First-principles data

1. Ta solute atom in the Σ9 (114)/[1-10] symmetric tilt GB of face-centred cubic Ir, substituting for Ir 2.9 Å from the boundary plane, one solute atom per 1.25 nm²: r2SCAN (remark: this method missed its lab check) E_seg vs. substitutional solute in bulk Ir (E_seg < 0: segregation favored) -0.14 eV